Calculated properties

## Ce-doped Zn$_2$SnO$_4$ (P$_{4122}$) with 6.25% of the Sn sites substituted (7.7×10²⁰ cm⁻³), neutral dopants in a periodic supercell, undoped r2SCAN lattice parameters, without SOC
LAK on r2SCAN geometries results
remark: not checked against measurements
doping-induced valence band edge shift (aligned at the host cores): 0.002 eV
band-unfolding weight of the VBM state: 98 %
Ce character of the VBM: 0.6 %
ΔE$_{CBM}$ (doped minus undoped, host cores aligned): 0.100 eV
spectral weight P$_{Km}$(k) of the conduction band edge state: 94 %
Ce contribution to the conduction band minimum: 0.8 %

## wurtzite GaN, tin–fluorine defect pair ($\mathrm{Sn_{Ga}}$–$\mathrm{F_{i}}$), ground-state structure at each charge state q
DD-r2SCAN results
remark: not checked against measurements
relaxation volume ΔV$_{rel}$ of the +1 charge state, Fermi energy at the valence band edge: 16.9 Å^3
V$_{rel}$ (q = +1, E$_F$ = CBM): 22.9 Å^3
linear strain dependence of the formation energy under in-plane biaxial tension on (001), defect charge +1, Fermi level pinned at the valence band edge: -272 meV/%
minimum ∂E$_{form}$/∂ε over orientations, uniaxial tension along [100] with lateral relaxation, charge state +1, Fermi level at E$_v$: -107 meV/%
maximum strain derivative of the defect formation energy over orientations, uniaxial tension along [100], charge state +1, Fermi level at the VBM: -83 meV/%

## SiO$_2$/Si(111) (model 2), Si atom (bonded to 3 Si at 2.36 to 2.37 Å; 0.0 Å from the defect's centre; 0.6 Å into the Si from the interface) at a Si dangling bond (backed by three Si, a centre of the Pb family) (charge -1; 0.6 Å into the Si from the interface) in a stack
HSE06 ΔSCF results
remark: atoms' shifts narrowly missed their lab check; one small model of the interface; the frozen core made Si's shifts 12% too large in test molecules
Si 2p core-level shift relative to the same atom in the defect-free structure: -1.51 eV

## amorphous InGaZnO_x (In/Ga/Zn molar ratio 2/1/2), Ga atom (bonded to 4 O at 1.80 to 1.89 Å), pristine, quenched model 7
r2SCAN with semicore states results
remark: such values missed their lab check; a learned potential made the glass
quadrupole interaction constant C_Q of the ⁷¹Ga nucleus: 16.3 MHz

## (101)-oriented alpha-cristobalite SiO$_2$ with 4.9 Q3 Si-OH surface sites per nm², band of the C-C stretch of CH3 bonded to C (one mode per cell) at the reacting site after the step O-MoCl4* + AlEt3 → O-MoEtCl3* + AlEt2Cl (earlier: MoCl5 binds at O-H and loses Cl as HCl), cell area 1.6 nm²
r2SCAN+rVV10 results
remark: such values missed their lab check in r2SCAN+rVV10; the product may have lower forms
harm. freq.: 991 1/cm

## HfSiO4 (I41/amd), F on O's site next to a vacancy of Hf, charge -3
r2SCAN meta-GGA results
remark: such values missed their lab check, which had only other elements; the frozen core may make Hf's shifts 10 to 20% too large
Hf 4f E$_B$(defective) − E$_B$(pristine) in the initial-state picture for an atom 2.9 Å from the defect centre: -0.76 eV

## reaction Zr(CH3O)(MeCp)(CH3)* → Zr(CH3O)(MeCp)* + CH3* on Si-terminated ZrSi2(021) (axes c < a < b)
optB88-vdW//rev-vdW-DF2 results
remark: the same calculation in rev-vdW-DF2 missed its lab check; DFT didn't follow the whole path
energy barrier for the surface reaction from the adsorbed initial state: 0.35 eV

## Ge-I, vacancy–fluorine defect pair ($\mathrm{v_{Ge}}$–$\mathrm{F_{i}}$), at the measured lattice, charge 0, spin 1/2, about Cs symmetry, nucleus: Ge with 4 Ge at 2.45 Å, 6.15 Å from the atom with the most spin
HSE06 hybrid DFT results
remark: sensitive to the k-mesh; the isotropic part lacks core polarization
⁷³Ge principal hyperfine coupling constant of smallest magnitude: -8.28 MHz
⁷³Ge A-tensor principal component (second largest in magnitude): -8.52 MHz
principal ⁷³Ge HFCC of greatest magnitude: -12.2 MHz

## subsurface interstitial N under the Si-terminated C49-TiSi$_2$(021) surface, axes a < c < b, the most weakly bound atom of an adsorbed layer of 9.8 N atoms/nm² (8 per cell), with the others left on the surface, most stable site 2.37 to 4.73 Å deep
rev-vdW-DF2 results
remark: the real surface would probably be partly covered by its own adatoms; the layer reconstructs the surface, and other reconstructions may be lower
vertical position of N above the clean surface's outermost atoms: -3.06 Å
d$_{min}$(N–Si): 1.79 Å
d$_{min}$(N–Ti): 2.07 Å
minimum separation between this N and the remaining N adatoms: 3.87 Å
partial charge on N from Bader analysis: -2.03 e

## Ru (P6$_3$/mmc), antimony diffusion via vacancies, on the Ru sublattice, in a pair with one Ru vacancy
optB86b-vdW on r2SCAN geometries results
remark: not checked against measurements
migration energy in the (001) plane: 2.49 eV
upper bound on the barrier to 3D long-range migration, E$_m$: 2.49 eV
peak energy of the highest impurity–vacancy exchange step, measured from the most strongly bound impurity–vacancy pair: 0.83 eV
solute–vacancy binding energy (positive = attractive): 0.69 eV

## InGaZnO$_4$ (amorphous, quench rate = 270 K/ps), O atom (bonded to 3 In and 1 Ga; 2.75 Å from the defect) at an O vacancy with one H 2.3 Å away (charge -1; as H on metal; the missing O was bonded to 2 In and 2 Zn; the metals nearest to the vacant site are Zn at 1.6 Å, In at 1.8 Å, Zn at 1.9 Å, In at 2.3 Å and Ga at 3.4 Å)
r2SCAN meta-GGA results
remark: not checked against measurements; a learned potential made the glass; it may ionize in a larger cell; metals trap two of the electrons, and in HSE06 such forms are almost never as stable as charge +1; without the cell's charged background, about 0.2 eV higher per unit of positive charge; with the core hole its sign may differ
initial-state O 1s core-level binding energy shift relative to the O average in the defect-free film: 0.12 eV
initial-state O 1s core-level shift (CLS) from the same atom's binding energy in the pristine structure: 0.10 eV

## SiH$_4$* → SiH$_3$* + H* on Ni/Si-terminated NiSi(111) with 1.9 (Cp) per nm² already adsorbed, surface cell area 1.54 nm²
RPBE//rev-vdW-DF2 results
remark: the surface itself rearranges; any barrier to entering the layer is left out
transition-state energy relative to the gas-phase reactant: 0.20 eV

## α-phase AlF$_3$(11$\bar{2}$0), reaction Al* + 3 F* + 3 Zn(C2H5)2(g) → Al vacancy + Al(C2H5)3(g) + 3 ZnF(C2H5)(g) at a top Al atom (originally bonded to 5 F), 1.39 nm² surface cell
rev-vdW-DF2//r2SCAN+rVV10 results
remark: r2SCAN+rVV10 missed its lab check on which materials etch
net reaction energy per atom removed: 5.71 eV

## F⁻-mediated splitting of SiH$_2$(GeH$_3$)-GeH$_3$ (SiGe model cluster) at its Si–Ge bond under aqueous conditions, 4 additional explicit water molecules, 1 M etchant, associative mechanism
ωB97M-V/C-PCM//B3LYP-D4 results
remark: this method missed its lab check
product-complex free energy at 25 °C, referenced to the free reactants: -23.3 kJ/mol

## Ga$_2$O$_3$ (C2/m), (101) cleavage, β-gallia structure, lattice parameters b < c < a, monoclinic angle 104°, corrugated surfaces interpenetrating by 1.27 Å, gallium termination on each
r2SCAN meta-GGA results
remark: this cut was chosen for its relaxed work, and a flat one may break fewer bonds
bonds cut per unit area of the cleavage plane: 13.3 per nm²

## clean AlN(10-10), reaction Si2H6(g) → SiH3* + SiH3* (dissociative adsorption; SiH3 goes to the N atom and SiH3 to the Al atom) at two top atoms that face each other across a trough (bare Al and bare N), 1.23 nm² cell
HSE06-D3(BJ)//r2SCAN+rVV10 results
remark: its k-points omit Γ, so the gap may be too wide
calculated pre-reaction bandgap of the thin slab with surface states included: 4.17 eV
ε$_{HOMO}$ of the starting slab relative to the vacuum level: -6.33 eV
pre-reaction slab LUMO (vs. vacuum): -2.16 eV